1. Ti2RuIrO8 (space group Cmm2), -3% uniaxial strain along [010]: DFT (PBE) longest Ti bond length in the first coordination shell 2.072 Å, mean lateral strain ε_lat 0.844 %
2. Hf4CrN5 (space group I4/m), -3% biaxial strain in the (001) plane, other dimensions held: DFT (PBEsol) theoretical electronic band gap 0.00 eV
3. Bi2LaBa3 (space group Immm, No. 71): MACE-MPA-0 (machine-learned potential) compression modulus 23 GPa
4. cubic perovskite YAlO3 (space group Pm-3m): DFT (r2SCAN) theoretical minimum direct band gap 4.036 eV
5. boron nitride, freestanding sheet: DFT (PBEsol) ionization potential 5.89 eV
6. HfTa2O6 (space group P-3m1), on the lattice of HfZr2O6: DFT (PBE) electronic DOS in a window of about ±0.2 eV centered on the Fermi energy 0.417 states/eV per atom
7. InBiSeTe2 (space group R3m): rVV10 theoretical electronic band gap 0.17 eV
8. VWP2Cl2 (space group P-6m2, No. 187), on the lattice of WMoP2Cl2: DFT (PBEsol) electronic DOS in a window of about ±0.2 eV centered on the Fermi energy 0.848 states/eV per atom
9. AlGa2P2As (space group P3m1, No. 156): mBJ direction-averaged hole mass mh (harmonic mean) 0.306 m_e
10. Sc3YAl2N6 (space group Pmm2): DFT (PBEsol) mean atomic volume 10.9 Å³ per atom
11. Ni6TiGe3Si3 (space group P-6m2, No. 187): PET-OMat-S (machine-learned potential) ΔHf -0.38 eV/atom
12. VTi3O8 (space group Cm, No. 8): DFT (r2SCAN) magnetic moment 0.08 Bohr magnetons per atom